## uncovered W(110) vs. NH2/NH-terminated amorphous Si3N4 (4.3 and 4.3 per nm² respectively), initial uptake of HfCl4 after the inhibitor hexafluoroacetylacetone (enol) (100 Pa; a full layer wherever it stays), P_prec = 10 Pa
transition-state theory on r2SCAN+rVV10 (no better than guessing on published processes) results
remark: this method missed its lab check on sticking probabilities; first steps on ideal surfaces, not a film's selectivity; one patch of a glass that a learned potential made; the slab has a lower form; this approach missed its lab check on selectivity; uptake on W(110) is rough
log10 of the ratio of the uptake rate on W(110) to that on Si3N4 at 150 °C: 15.3